surface reaction H2(ads) → 2 H(ads) on Rh(211) with 2.2 preadsorbed EtCp ligands per nm², 1.78 nm² cell by rev-vdW-DF2 (remark: this method missed its lab check on clean surfaces' barriers; the layer rearranges into a higher form than its reference, and a lower one may exist; the search may have missed a lower arrangement of the layer; it binds differently on the clean surface; the clean surface's cell may differ in width) → difference in gas-referenced transition-state energy between the covered and clean surfaces (covered − clean) 0.53 eV